Computed values

Formula  Space group  System  Method  Remark  Result
cubic Pd (111) on rhombohedral AgInO2 (01-12)  -  -  r2SCAN+rVV10  -  shortest distance across 2.08 Å; interface dipole 0.444 eV
rhombohedral MoS2 (0001) on rhombohedral GeSb2Te4 (0001), coincidence cell 2  -  -  r2SCAN+rVV10  -  work of separation 0.285 J/m²; shortest distance across 3.52 Å; interface dipole 0.159 eV
cubic CuAu3 (100) on cubic ZnTe (100)  -  -  r2SCAN+rVV10  -  shortest distance across 2.50 Å; interface dipole -0.607 eV
Ag0.5K0.5TaO3–PbTiO3 heterointerface, (001) orientation, at the in-plane lattice constant of SrTiO3  -  -  a dielectric-dependent hybrid + spin-orbit coupling  this method failed a lab check: barrier for electrons  electron barrier from the first layer into the second -0.261 eV
cubic MgS (100) on orthorhombic Rb2PtS2 (001)  -  -  r2SCAN+rVV10  -  work of separation 0.258 J/m²; shortest distance across 3.57 Å; interface dipole 0.705 eV
hexagonal InN (10-10) on tetragonal SmSF (001)  -  -  r2SCAN+rVV10  -  work of separation 0.871 J/m²; shortest distance across 2.44 Å; interface dipole -1.69 eV
cubic MgO (100) on tetragonal HfSiO4 (110)  -  -  r2SCAN+rVV10  -  work of separation 0.892 J/m²; shortest distance across 2.08 Å; interface dipole -1.29 eV
tetragonal Ta2Si (101) on an orthorhombic FeSi2 (110) substrate  -  -  r2SCAN+rVV10 with HSE06 band edges  this method failed a lab check: a barrier's change between two metals on one substrate  electron barrier 0.968 eV; hole barrier 0.655 eV
LaOBr on WSeTe  -  -  HSE06 with r2SCAN's spin-orbit shift  -  theoretical lower sheet's gap 1.49 eV; theoretical upper sheet's gap 5.54 eV
orthorhombic Au2O3 (010) grown on rhombohedral InF3 (01-12)  -  -  r2SCAN+rVV10 with HSE06 band edges  -  valence offset (film less substrate) 3.46 eV; conduction offset (film less substrate) -0.482 eV
cubic BP (110) grown on cubic ZnSe (110)  -  -  r2SCAN+rVV10 with HSE06 band edges  -  valence offset (film less substrate) 0.698 eV; conduction offset (film less substrate) 0.307 eV
monolayer CdBr2 stacked on monolayer WTeSe  -  -  r2SCAN+rVV10 with HSE06 band edges  -  electron barrier from the lower sheet into the upper 0.386 eV
Y2ZrN3  C2/m, monoclinic  partner: Al(111)  DFT (r2SCAN)  -  work of adhesion to Al(111) by r2SCAN 1.09 J/m²; wetting ratio with Al(111) by r2SCAN 0.58; energy of the interface with Al(111) by r2SCAN 1.13 J/m²
ZrSe2 on MoTe2  -  -  HSE06 with r2SCAN's spin-orbit shift  -  theoretical lower sheet's gap 1.37 eV; theoretical upper sheet's gap 1.08 eV
orthorhombic TaB (010) on TiO2 (100) (P42/mnm)  -  -  r2SCAN+rVV10  -  shortest distance across 1.95 Å; interface dipole -1.00 eV
orthorhombic BaCl2 (100) grown on tetragonal SnO2 (100)  -  -  r2SCAN+rVV10 with HSE06 band edges  -  valence offset (film less substrate) 0.267 eV; conduction offset (film less substrate) 3.67 eV
tetragonal TiH2 (112) on tetragonal AgGaTe2 (110)  -  -  r2SCAN+rVV10  -  shortest distance across 2.30 Å; interface dipole -1.26 eV
Pm-3m TmTl(100) on Fd-3m CoAl2O4(100)  -  -  r2SCAN+rVV10  -  shortest distance across 2.10 Å; interface dipole -1.21 eV
hexagonal Re (0001) on a cubic BAs (110) substrate  -  -  r2SCAN+rVV10 with HSE06 band edges  this method failed a lab check: a barrier's change between two metals on one substrate  electron barrier 1.06 eV; hole barrier 0.689 eV
cubic ZnAl2O4 (100) grown on cubic PtP2 (100)  -  -  r2SCAN+rVV10 with HSE06 band edges  -  valence offset (film less substrate) -2.96 eV; conduction offset (film less substrate) 1.32 eV
Sn(100) on TaN(11−20) (ε-TaN structure)  -  -  r2SCAN+rVV10  -  work of separation 1.02 J/m²; work of adhesion (at most twice the metal's surface energy) 1.02 J/m²; spacing 2.33 Å
tetragonal ZnGa2Se4 (100) grown on orthorhombic AlInN2 (100) [wurtzite (11-20)]  -  -  r2SCAN+rVV10 with HSE06 band edges  -  valence offset (film less substrate) -0.457 eV; conduction offset (film less substrate) -0.544 eV
InSe (0001) (P-6m2) grown on cubic CeO2 (111)  -  -  r2SCAN+rVV10 with HSE06 band edges  -  valence offset (film less substrate) 1.26 eV; conduction offset (film less substrate) -1.12 eV
I4/mcm Ir3Si(101) on Fm-3m Au(111)  -  -  r2SCAN+rVV10  -  work of separation 2.75 J/m²; shortest distance across 2.52 Å; contact potential -0.0453 eV
SrZr0.5Sn0.5O3/LaAl0.5Sc0.5O3 on BaTiO3(001)  -  -  a dielectric-dependent hybrid + spin-orbit coupling  -  hole barrier from the first layer into the second -0.656 eV; theoretical first layer's gap 6.77 eV; theoretical second layer's gap 6.23 eV
P63/mmc Ti2InN(0001) on Fm-3m Cu(111), fit 2  -  -  r2SCAN+rVV10  -  work of separation 4.39 J/m²; shortest distance across 2.47 Å; contact potential -0.0333 eV
Fm-3m KF(100) on P63/mmc BN(0001)  -  -  r2SCAN+rVV10  -  work of separation 0.269 J/m²; shortest distance across 3.18 Å; interface dipole 0.0122 eV
Cmcm ZrSi2(021) on I4/mmm Nd2O2Te(103)  -  -  r2SCAN+rVV10 with HSE06 band edges  this method failed a lab check: a barrier's change between two metals on one substrate; 4f levels left out  electron barrier 1.02 eV; hole barrier 1.15 eV
orthorhombic HfGeTe4 (010) on cubic Rb2S (110)  -  -  r2SCAN+rVV10  -  work of separation 0.353 J/m²; shortest distance across 2.45 Å; interface dipole 1.63 eV
trigonal SrMg2Sb2 (10-11) grown on hexagonal MoSe2 (0001)  -  -  r2SCAN+rVV10 with HSE06 band edges  -  valence offset (film less substrate) 1.05 eV; conduction offset (film less substrate) 0.946 eV
Dion–Jacobson layered perovskite RbLaNb2O7 (001)  P4/mmm, tetragonal  -  DFT (r2SCAN)  may be polar  surface energy 1.20 J/m²
BaCdSbF  P4/nmm, tetragonal  -  hybrid DFT (HSE06)  -  complexity factor of the holes in HSE06 3.2; hole mass in HSE06, in the lightest direction 0.27 mₑ; least vertical distance from the holes' band to the next, near its edge, in HSE06 0.36 eV; assured complexity factor of the holes in HSE06 3.2; assured density-of-states mass of the holes in HSE06 0.88 mₑ